First-principles data

Task: estimate the PBEsol result for the Cr_C defect in 4H-silicon carbide (4H polytype, quasi-cubic C site, neutral charge state with 2 unpaired electrons, Cr relaxed off-site into an interstitial–vacancy-like pair) (remark: from a small supercell, whose images affect the defect strongly).
Answer: interatomic distance between Cr and the 4th nearest of the silicon atoms neighboring it or its starting position 2.73 Å and k_stretch(Cr–Si) for the 4th closest Si to Cr among those adjacent to it or to its initial site -1.0 eV/Å²